The recoil ejection of Cu from the surface of initially bare Cu(111), then modified (added H: 13.7 per nm²) (kick along the outward normal to the Cu atom, which has 9 Cu-Cu and 3 Cu-H bonds to the surface and lies 0.79 Å below the highest atom, 0.66 nm² cell at 0 K, one trajectory after a recoil of 5.653 eV) was studied in r2SCAN molecular dynamics, where its magnetisation integrated within the Cu's atomic spheres at t = 130.55 fs equals 0.24 Bohr magnetons and its magnetisation integrated within the Cu's atomic spheres at t = 174.55 fs equals 0.30 Bohr magnetons.